spinel CdY$_{2}$Se$_{4}$ in Fd$\bar{3}$m was studied in r²SCAN+rVV10 and r²SCAN, where its wavenumber ν̃ of the most intense IR line equals 160 cm^-1, its absolute infrared intensity of the most intense band equals 1557 km/mol, its sum of IR intensities equals 2043 km/mol and its highest infrared-active longitudinal optical mode frequency equals 246 cm^-1. Within r²SCAN+U and HSE06, NiMgP$_{4}$O$_{12}$ in C2/c is found to have a wavenumber ν̃ of the most intense IR line of 1001 cm^-1, an absolute infrared intensity of the most intense band of 2285 km/mol, a sum of IR intensities of 12486 km/mol and a highest infrared-active longitudinal optical mode frequency of 1378 cm^-1. SnMn$_{2}$F$_{8}$ in C2/m was studied in r²SCAN+U and HSE06, where its wavenumber ν̃ of the most intense IR line equals 522 cm^-1, its absolute infrared intensity of the most intense band equals 476 km/mol, its sum of IR intensities equals 2705 km/mol and its highest infrared-active longitudinal optical mode frequency equals 660 cm^-1. WCrGaO$_{6}$ in P4$_{2}$nm was studied in r²SCAN+U and HSE06, where its wavenumber ν̃ of the most intense IR line equals 571 cm^-1, its absolute infrared intensity of the most intense band equals 3060 km/mol, its sum of IR intensities equals 11842 km/mol and its highest infrared-active longitudinal optical mode frequency equals 853 cm^-1.